CaPb2Zr3O9 (Amm2), +2% uniaxial strain along [010]
functional: MACE-MPA-0 (machine-learned potential)
E(ε) − E(0): 3.105 meV/atom
uniaxial normal stress (compression negative): 3.297 GPa

SnGe2SiO8 (Cmmm), under uniaxial strain of -1.5% in the [100] direction, other dimensions fixed
functional: DFT-LDA
E(ε) − E(0): 3.532 meV/atom
uniaxial normal stress (compression negative): -8.061 GPa

W6RhPt (P4/mmm), biaxially strained by -2% in the (001) plane
functional: MACE-MPA-0 (machine-learned potential)
E(ε) − E(0): 11.43 meV/atom
average in-plane normal stress (+ tensile, − compressive): -6.295 GPa

GaInAsSb (R3m), under uniaxial strain of +4.5% in the [0001] direction, other dimensions fixed
functional: DFT-LDA
E(ε) − E(0): 18.22 meV/atom
uniaxial normal stress (compression negative): 4.602 GPa

Y4Ti3SnO14 (R-3m), strained +3% in shear between [1-100] and [11-20]
functional: DFT (PBEsol)
E(ε) − E(0): 3.603 meV/atom
shearing stress: 3.239 GPa

sodium ferrate(V) (Na3FeO4) (Pmn21), biaxially strained by -0.8% in the (001) plane
functional: MACE-MPA-0 (machine-learned potential)
E(ε) − E(0): 0.419 meV/atom
average in-plane normal stress (+ tensile, − compressive): -0.626 GPa

BiSbSeTe2 (P21/m), biaxially strained by +2.4% in the (010) plane
functional: PBE+D3(BJ)
E(ε) − E(0): 7.025 meV/atom
average in-plane normal stress (+ tensile, − compressive): 1.399 GPa

silver tetraiodobismuthate (AgBiI4) (Imma), strained +3% in shear between [100] and [001]
functional: vdW-DF
E(ε) − E(0): 0.665 meV/atom
shearing stress: 0.161 GPa

C15 MgZn2 (Fd-3m), -1% biaxial strain in the (001) plane
functional: PET-OMAD-S (machine-learned potential)
E(ε) − E(0): 1.035 meV/atom
average in-plane normal stress (+ tensile, − compressive): -1.050 GPa

CdZn2S3 (Imm2), (100) in-plane biaxial strain of +1%, no out-of-plane cell relaxation
functional: PET-OMat-S+D3(BJ) (machine-learned potential)
E(ε) − E(0): 2.104 meV/atom
average in-plane normal stress (+ tensile, − compressive): 1.566 GPa

GeSb2Te4 (R-3m), +2% uniaxial strain along [1-100]
functional: DFT (PBEsol)
E(ε) − E(0): 1.062 meV/atom
uniaxial normal stress (compression negative): 0.562 GPa

In8Te3Se3S2 (P3m1), under uniaxial strain of +2.4% in the [1-100] direction, other dimensions fixed
functional: optB88-vdW
E(ε) − E(0): 3.210 meV/atom
uniaxial normal stress (compression negative): 1.274 GPa

MgCdZn2O4 (Pm), biaxially strained by -1.6% in the (001) plane
functional: SevenNet-l3i5 (machine-learned potential)
E(ε) − E(0): 3.092 meV/atom
average in-plane normal stress (+ tensile, − compressive): -2.289 GPa

karelianite (vanadium trioxide), uniaxial [0001] strain of +1.2%
functional: MACE-MPA-0 (machine-learned potential)
remark: doubtful: it relaxed to a cell whose proportions differ from the given one's by over 8%
E(ε) − E(0): 0.798 meV/atom
uniaxial normal stress (compression negative): 2.025 GPa

Ni3Al4 (C2/m), biaxially strained by -2.4% in the (100) plane
functional: PET-OMAD-S (machine-learned potential)
E(ε) − E(0): 8.418 meV/atom
average in-plane normal stress (+ tensile, − compressive): -3.824 GPa

Au5Sb (R32), (0001) in-plane biaxial strain of +1.6%, no out-of-plane cell relaxation
functional: DFT (PBEsol)
remark: doubtful
E(ε) − E(0): 7.349 meV/atom

Ag2TaNbO6 (R3), biaxially strained by +3% in the (0001) plane
functional: DFT (PBEsol)
E(ε) − E(0): 14.45 meV/atom
average in-plane normal stress (+ tensile, − compressive): 6.286 GPa

CoNi4Cu5 (P-6m2), biaxially strained by -3% in the (0001) plane
functional: EAM (force field)
E(ε) − E(0): 24.55 meV/atom
average in-plane normal stress (+ tensile, − compressive): -12.46 GPa

MoSSe, two-dimensional structure, isotropic in-plane strain of -2%
functional: DFT (PBEsol)
E(ε) − E(0): 12.66 meV/atom
mean normal membrane stress (tension positive): -3.396 N/m

Ge3Si (R3m), strained +2.4% in shear between [0001] and [11-20]
functional: revTPSS
E(ε) − E(0): 1.863 meV/atom
shearing stress: 1.113 GPa

Sn2Ge2SeSTe2 (Pm), (001) in-plane biaxial strain of +3%, no out-of-plane cell relaxation
functional: rev-vdW-DF2
remark: doubtful
E(ε) − E(0): 10.13 meV/atom

wurtzite magnesium telluride (P63mc), biaxially strained by +1% in the (0001) plane
functional: DFT (PBE)
E(ε) − E(0): 1.230 meV/atom
average in-plane normal stress (+ tensile, − compressive): 0.583 GPa

BeZnSTe (Cm), +1.6% biaxial strain in the (001) plane, other dimensions held
functional: MACE-MPA-0 (machine-learned potential)
E(ε) − E(0): 4.166 meV/atom
average in-plane normal stress (+ tensile, − compressive): 1.912 GPa

Si5GeN8 (Pm), +3% biaxial strain in the (001) plane, other dimensions held
functional: PET-OMat-S (machine-learned potential)
E(ε) − E(0): 30.29 meV/atom
average in-plane normal stress (+ tensile, − compressive): 13.90 GPa

Hf4AlN3 (P63/mmc), (0001) in-plane biaxial strain of +1.5%, no out-of-plane cell relaxation
functional: PET-MAD-S 1.6 (machine-learned potential)
E(ε) − E(0): 7.779 meV/atom
average in-plane normal stress (+ tensile, − compressive): 5.919 GPa

vanadium(III) oxide chloride (VOCl), two-dimensional structure, isotropic in-plane strain of -1.2%
functional: SevenNet-l3i5 (machine-learned potential)
E(ε) − E(0): 2.466 meV/atom
mean normal membrane stress (tension positive): -1.544 N/m

Ba2TiVS6 (P-3m1), biaxially strained by +2.25% in the (0001) plane
functional: PET-OMat-S (machine-learned potential)
E(ε) − E(0): 6.913 meV/atom
average in-plane normal stress (+ tensile, − compressive): 2.068 GPa

sodium nickelate (NaNiO2) (P21/c), biaxially strained by +1% in the (001) plane
functional: PET-OMat-S (machine-learned potential)
E(ε) − E(0): 1.288 meV/atom
average in-plane normal stress (+ tensile, − compressive): 1.989 GPa

GeSi3 (R3m), biaxially strained by +1% in the (0001) plane
functional: Tersoff (force field)
E(ε) − E(0): 2.635 meV/atom
average in-plane normal stress (+ tensile, − compressive): 2.019 GPa

Ag5CuSn2 (Pmm2), biaxially strained by -3% in the (100) plane
functional: PET-OMAD-S (machine-learned potential)
E(ε) − E(0): 12.76 meV/atom
average in-plane normal stress (+ tensile, − compressive): -4.222 GPa

Sc3Ga2N5 (I4/mmm), +2% biaxial strain in the (100) plane
functional: PET-MAD-S 1.6 (machine-learned potential)
E(ε) − E(0): 12.42 meV/atom
average in-plane normal stress (+ tensile, − compressive): 9.126 GPa

HfSSe (P3m1), strained +6.75% in shear between [1-100] and [0001]
functional: DFT-LDA
E(ε) − E(0): 4.853 meV/atom
shearing stress: 1.093 GPa